formula & symmetry & theory & remark & excess enthalpy over a mechanical mixture of P4/mmm Ti3FeIr2 and P4/mmm Ti3FeCo2 [meV atom⁻¹] \\
\hline
Ti6Fe2Co3Ir & I4mm & r2SCAN+rVV10 & doubtful: it includes the strain energy of another functional's geometry & -28.15 \\
Ti6Fe2CoIr3 & I4mm & r2SCAN & doubtful: the reference from which the result counts may be unsound & -52.02 \\